intermetallic CaYAg₁₀ [Pmmm, no. 47]
functional: r²SCAN
3d-projected local density of states at the Fermi level per eV per calcium atom: 0.54
4d-projected local density of states at the Fermi level per eV per yttrium atom: 1.52
4d-projected local density of states at the Fermi level per eV per silver atom: 0.061

intermetallic TaNbMo [Fmm2, no. 42]
functional: r²SCAN
cell volume per atom: 17.1 Å^3/atom

La6Cu2C [P21/c]
functional: r²SCAN
C 2p orbital occupancy per atom: 3.0
centre of gravity of the occupied C 2p states with respect to the Fermi energy: -2.02 eV

SrZnIrO5 [C2/c]
functional: r²SCAN
mean Bader atomic volume of strontium: 16.5 Å^3
mean Bader atomic volume of zinc: 10.7 Å^3
mean Bader atomic volume of iridium: 10.6 Å^3
mean Bader atomic volume of oxygen: 13.3 Å^3

C₉H₁₆O₃ [P2₁, no. 4]
functional: r2SCAN+rVV10
me* along b: 2.1 m_e
a-axis electron effective mass: 3.6 m_e

intermetallic NbPd₁₂Au₃ [P4/mmm, no. 123]
functional: r²SCAN
main component Vzz of the EFG tensor at Nb: -0.80 ×10²¹ V/m²
electric field gradient asymmetry η at the niobium nucleus: 0.00
magnitude of e²qQ/h at the Nb site: 6.20 MHz
max. NQR freq. (Nb): 1.03 MHz

Sr₂CoSbO₆ [C2/m, no. 12]
functional: r2SCAN+U
electron effective mass m*: 11.00 m_e

Sn₂Se₃S [Pmn2₁, no. 31]
functional: r2SCAN + spin-orbit coupling
energy separation of the spin-split valence bands: 1 meV
conduction-band spin splitting: 9 meV
conduction band spin splitting parameter αc: 0.26 eV Å

CaRhIrP2 [C2/m]
functional: r²SCAN
ρλ figure of merit along the worst transport axis: 43.6 ×10⁻¹⁶ Ω m²

intermetallic V₄Rh₄Ir₅ [I4/m, no. 87]
functional: r²SCAN
heat of formation: -0.45 eV atom⁻¹

intermetallic La₂Pd₃PtSn₂ [P3m1, no. 156]
functional: r²SCAN
ρλ figure of merit along the worst transport axis: 20.1 ×10⁻¹⁶ Ω m²

intermetallic Cu₂NiSn [Pmmn, no. 59]
functional: r²SCAN
average Bader charge of Cu: -0.06 e
average Bader charge of Ni: -0.25 e
average Bader charge of Sn: 0.36 e

Cu₆OF₁₁ [P1, no. 1]
functional: r2SCAN shifted to the HSE06 gap
theoretical onset–gap separation (E_onset − E_gap): 0.13 eV
threshold energy for direct absorption of 10 per micrometer: 2.37 eV
direct absorption coefficient at 589 nm: 0.00 per μm
ideal solar cell efficiency η (thickness L = 0.5 μm, direct absorption): 17.5 %

Y₂CoAs (yttrium cobalt arsenide) [Amm2, no. 38]
functional: r²SCAN
B0: 82 GPa

Mg₃UN₄ (magnesium uranium nitride) [I4/mmm, no. 139]
functional: r2SCAN + spin-orbit coupling
energy separation of the spin-split valence bands: 0.00 meV
VB spin-splitting coefficient α: 0.00 eV Å
conduction-band spin splitting: 0.00 meV
conduction band spin splitting parameter αc: 0.00 eV Å

FeHBr₄ [Cc, no. 9]
functional: r2SCAN+U+rVV10
Fe 3d orbital occupancy per atom: 5.9
centre of gravity of the occupied Fe 3d states with respect to the top of the valence band: -5.46 eV
H 1s orbital occupancy per atom: 0.6
centre of gravity of the occupied H 1s states with respect to the top of the valence band: -5.40 eV
Br 4p orbital occupancy per atom: 5.4
centre of gravity of the occupied Br 4p states with respect to the top of the valence band: -1.63 eV